Simulation summary

DFT (r2SCAN) run on Ga3SbN2 (Cmc21) finished: calculated minimum vertical band gap = 1.530 eV
DFT (r2SCAN) run on Au2Ag (Immm) finished: a = 2.903 angstrom, b = 4.138 angstrom, length of lattice vector c = 8.719 angstrom, mass density = 15.91 g/cm^3, average nearest-neighbor distance = 2.899 angstrom
DFT (r2SCAN) run on Sn2Ir2Mg (#164) finished: phonon-induced electrical resistivity parallel to the basal plane at 300 K = 12.54 μΩ·cm, phonon contribution to the c-axis resistivity at 300 K = 19.27 μΩ·cm, λ = 0.318, electron mean free path at 300 K = 10.13 nm
optB86b-vdW run on Mg4Sr2Ba2SiGe3 (#107) (remark: doubtful: it includes the strain energy of another functional's geometry) finished: mixing energy relative to BaSrMg2Si2 and BaSrMg2Ge2 in the P4mm structure = -0.400 meV atom⁻¹
DFT (PBEsol) run on Cd3ZnSe4 (P-43m) (remark: without LO-TO splitting) finished: highest-frequency Γ mode without LO–TO splitting = 195 cm⁻¹
r2SCAN+D3(BJ)-ATM run on Sn3BaO4 (#190) finished: conduction-band effective mass = 0.57 mₑ
SevenNet-0 (machine-learned potential) run on InGeSbI6 (P312) finished: bulk modulus K = 10 GPa
hybrid DFT (HSE06) run on HfZr2Pb3O9 (#156) finished: calculated band gap = 4.20 eV